Computed values

Crystal	Symmetry	Theory	Remark	Energy of formation [eV per atom]
rhombohedral Al6C3N2	R-3m	GGA-PBEsol	doubtful: it includes the strain energy of another functional's geometry	-0.54